Computed values

| crystal | case | theory | remark | minimum segregation energy over all sites, relative to a substitutional site in bulk RhAl (negative if bound) [eV] |
|---|---|---|---|---|
| Mn_Al at the Σ5 (310)[001] STGB of CsCl-type RhAl | one solute atom per 0.84 nm² | r2SCAN | not checked against measurements | -0.07 |